First-principles data

| Compound | Space group | Case | Method | Remark | Electron band mass [m0] | measured |
|---|---|---|---|---|---|---|
| rhombohedral Ga$_2$BiBr | R3m | - | GLLB-SC | - | 0.09 | - |
| AgBr | F-43m | +1.5% biaxial strain in the (001) plane | GFN1-xTB (tight binding) | - | 0.67 | unstrained AgBr (Fm-3m): electron mass = 0.287 m_e |
| trigonal ScYAl$_2$O$_6$ | P$\bar{3}$m1 | (0001) biaxial strain, ε = -2% | GLLB-SC | - | 0.47 | - |
| TaNbS5 | Pmn21 | - | DFT-PBE | doubtful | 0.94 | - |
| rhombohedral Na$_2$PtO$_6$ | R$\bar{3}$ | at a pressure of 1.5 GPa | DFT-PBEsol | doubtful | 1.04 | - |
| tetragonal Ba$_4$PbSn$_5$O$_{15}$ | P4/mmm | - | DFT-PBE | - | 0.17 | - |
| rhombohedral Cd$_2$Zn$_3$S$_4$Se | R3m | (0001) biaxial strain, ε = -1.2% | DFT-PBE | - | 0.12 | - |
| Sn$_2$SeTe | - | two-dimensional (2D) nanosheet, biaxially strained in plane by +1% | DFT-PBEsol | doubtful | 0.08 | - |
| α-sodium metaaluminate | - | - | revPBE | - | 0.39 | - |
| rhombohedral Ga$_2$AlInO$_6$ | R3 | - | DFT-PBE | - | 0.23 | - |
| cubic potassium tantalum oxide | Pm$\bar{3}$m | uniaxial strain ∥ [111]: -1.5% | DFT-PBEsol | doubtful: the result may have an error that comes from the set-up or the analysis | 0.40 | KTaO3 (Pm-3m): electron mass = 0.5 m_e (density-of-states, degenerate n-type, Schottky barrier tunnelling) |
| tetragonal In$_2$ScAlN$_4$ | I$\bar{4}$2m | - | vdW-DF-cx | - | 0.23 | - |
| cubic BaTiO3 | Pm-3m | +3% biaxial strain in the (001) plane | WC | - | 0.63 | unstrained BaTiO3 (P4mm): electron mass = 6.5 m_e |
| rhombohedral CdZnSn$_2$O$_6$ | R3 | - | DFT-PBEsol | - | 0.18 | - |
| monoclinic InAl$_3$O$_6$ | Cm | - | DFT (LDA) | - | 0.33 | - |
| rhombohedral GeSi$_9$ | R3m | - | DFT-PBEsol | doubtful: the k-points may have missed a band edge, or a crossing of bands | 0.27 | - |
| trigonal Rb$_2$PtC$_2$ | P$\bar{3}$m1 | in the unit cell of K$_2$PtC$_2$ | DFT-r2SCAN | - | 0.32 | - |
| CdHg5Te6 | C2 | +3% biaxial strain in the (001) plane | GLLB-SC | - | 0.34 | - |
| Pb2TiSnO6 | Fm-3m | -2% uniaxial strain along [110] | DFT-PBE | doubtful | 0.30 | - |
| CdF2 | P3121 | - | GLLB-SC | - | 0.46 | CdF2 (Fm-3m): electron mass = 0.4 m_e |
| orthorhombic Pb$_2$LaNbO$_6$ | Pmm2 | - | r²SCAN+rVV10 | - | 0.40 | - |
| cubic NaLaSn$_2$O$_6$ | Fm$\bar{3}$m | - | DFT (LDA) | - | 0.24 | - |
| tetragonal TlAlH$_4$ | I4/mcm | ε$_{biax}$ = +4.5% in the (001) plane, all other strains zero | PW91 | doubtful: the gap is so narrow that the bands may be inverted | 0.31 | - |
| monoclinic Ge$_3$Hf$_3$N$_8$ | Pm | - | DFT-PBEsol | - | 0.41 | - |